DFT results

- Li$_{2}$ZnSe$_{2}$ (space group P3m1): r2SCAN+rVV10 density 4.19 g cm⁻³, formation energy ΔE$_{cp}$ relative to the most competing phases 34 meV atom⁻¹, cohesive energy E$_{c}$ 3.21 eV/atom